Computed values

compound & system & functional & remark & shortest N–C bond length [Å] & largest bonded N–C distance [Å] & bonded N–Zr distance [Å] & height relative to the topmost heavy atom of the surface before adsorption [Å] \\
\hline
bare a-InGaZnO$_4$ & N atom (bonded to 2 C and Zr) of intact adsorbed ZrCp(NMe2)3, at a coverage of 0.86/nm² & r2SCAN+rVV10 & one small patch, and a learned potential made the glass; at best metastable, as a reacted form is lower & 1.45 & 1.46 & 2.09 & 1.6 \\